Formula, Space group, Theory, Result
Ba2YHO3, P4/nmm, r2SCAN, average Bader volume of Ba 26.9 Å3; average Bader volume of Y 12.4 Å3; average Bader volume of O 16.4 Å3; average Bader volume of H 17.2 Å3
ScAu2Ge, Cmcm, r2SCAN, "ħω_p (intraband, unscreened) 3.68 eV; minimum unscreened plasma energy over polarizations 2.89 eV; energy of the lowest-lying plasmon 13.32 eV; solar absorptivity of the opaque material 45 %; luminous transmittance of a 10 nm thick film 19 %; spectral width of the hyperbolic regime 0.09 eV"